Simulation summary

AuGaTeSe (I212121); optB88-vdW (remark: doubtful: the cell and its end members may not have kept one structure); alloy formation enthalpy from the I-42d parent compounds AuGaTe2 and AuGaSe2 12.35 meV atom⁻¹